Computed values

crystal, space group, case, functional, "relative coherence contribution to the lattice thermal conductivity at 250 K (BTE, machine-learned potential) [%]", MLIP-BTE ratio of four-phonon to total scattering for heat-conducting modes at T = 250 K [%], "κ-weighted median phonon MFP (MLIP, BTE, 250 K) [nm]"
sodium iodide, P6_3/mmc, temperature: 250, "Boltzmann equation in PET-MAD, on a structure that the potential relaxed and DFT didn't", 5, 19, 13.2